OFR2 gives a substitutional tungsten impurity at the niobium site in NbO4V in #51 (1-in-4 replacement) a calculated E_LUMO − E_HOMO of 0.039 eV.

r2SCAN meta-GGA predicts that a substitutional iridium impurity at the platinum site in a sheet of PtSe4 (1-in-4 replacement) has a calculated E_LUMO − E_HOMO of 0.000 eV.

HSE06 hybrid DFT predicts that a neutral nitrogen-site vacancy (site 2 of 4) in Ba2N3Nb in #15 (24-site supercell) has a calculated E_LUMO − E_HOMO of 0.000 eV.

HSE06 hybrid DFT gives a substitutional germanium impurity at the bismuth site (site 3 of 4) in Bi4O11Ta2 in #2 (1-in-8 replacement) a calculated E_LUMO − E_HOMO of 2.005 eV, a total spin magnetic moment of the cell of 1 μB and a largest local magnetic moment (spin contribution) of 0.193 μB.

r2SCAN+D3(BJ) predicts that a neutral indium-site vacancy (site 6 of 7) in GaIn7Se6Te2 in #156 (48-site supercell) has a calculated E_LUMO − E_HOMO of 0.000 eV.

HSE06 hybrid DFT predicts that a substitutional cadmium impurity at the gallium site in Ga2SnTe in #122 (12.5% Cd substitution) has a calculated E_LUMO − E_HOMO of 0.000 eV.

PBEsol+D3 gives a substitutional nitrogen impurity at the oxygen site (site 2 of 3) in GeNaO5Sb in #15 (1-in-20 replacement) a calculated E_LUMO − E_HOMO of 0.803 eV.

HSE06 hybrid DFT predicts that a neutral nitrogen-site vacancy (site 1 of 2) in La3N3O4Si2 in #119 (48-site supercell) has a calculated E_LUMO − E_HOMO of 0.000 eV.

HSE06 hybrid DFT predicts that Sb substituting for As in chalcopyrite CdSnAs2 in I-42d (1 in 16) has a calculated E_LUMO − E_HOMO of 0.175 eV.

HSE06 hybrid DFT predicts that a neutral oxygen-site vacancy in BaIrO6Sb in #149 (27-site supercell) has a calculated E_LUMO − E_HOMO of 0.654 eV, a total spin magnetic moment of the cell of 4 μB and a largest local magnetic moment (spin contribution) of 1.206 μB.

DFT-LDA predicts that a substitutional cadmium impurity at the gallium site (site 8 of 8) in ordered GaAs0.5Sb0.5 in #8 (1-in-24 replacement) has a calculated E_LUMO − E_HOMO of 0.000 eV.

AM05 predicts that a substitutional phosphorus impurity at the oxygen site (5-fold site) in paraelectric Al2BaO4 (1-in-24 replacement) (remark: doubtful: the run may have ended in a false, metastable or unconverged electronic or spin state) has a calculated E_LUMO − E_HOMO of 0.000 eV.

HSE06 hybrid DFT predicts that a neutral barium-site vacancy in BaBiCu in #194 (24-site supercell) has a calculated E_LUMO − E_HOMO of 0.000 eV.

r2SCAN meta-GGA predicts that a neutral titanium antisite on the platinum site in GePt4Si3Ti4 in #121 (24-site supercell) has a calculated E_LUMO − E_HOMO of 0.000 eV.

DD-r2SCANH gives a substitutional copper impurity at the mercury site in Cd2HgS4Zn in #6 (1-in-4 replacement) a calculated E_LUMO − E_HOMO of 1.024 eV, a total spin magnetic moment of the cell of 1 μB and a largest local magnetic moment (spin contribution) of 0.533 μB.

HSE06 hybrid DFT predicts that a substitutional gold impurity at the cadmium site in AgCdCuSiTe4 in #82 (1-in-5 replacement) has a calculated E_LUMO − E_HOMO of 0.000 eV.